First-principles data

According to DFT (PBEsol), the band of the bend of NH bonded to two Si (the higher in wavenumber of 2 such; one mode per cell) at the reacting site before the step N-H* + SiMe2(NMe2)2 → N-SiMe2(NMe2)* + HNMe2 on β-Si3N4(0001) (NH2: 6.0 nm⁻², NH: 6.0 nm⁻²) (lateral cell size 1.5 nm²) (remark: not checked against measurements; rough, from few k-points) has an infrared intensity (per cell, summed over both in-plane directions) of 190 km/mol.